DFT results

Calculations on dissolved Ir in HfB2 (P6/mmm) (rich limits set by the pure elements or spontaneous vacancies, ignoring other compounds) with RPBE on r²SCAN geometries (remark: the same calculation in r2SCAN missed its lab check; may not be converged with the cell's size; this route is in doubt) yield a Q (V_Hf mechanism, equilibrium, Hf-rich, from the most stable site) of 10.67 eV and an activation energy for Hf-vacancy-mediated diffusion at equilibrium under B-rich conditions, referenced to the most stable site of 5.66 eV.